Calculated properties

We ran r2SCAN on the Pa-Cu-Au compound Pa2CuAu3 (P6/mmm, hexagonal) and found that its formation enthalpy is -0.46 eV per atom. When the Y-Ni-Pd compound Y3NiPd (R3, rhombohedral) is calculated with r2SCAN, the formation enthalpy is -0.50 eV per atom.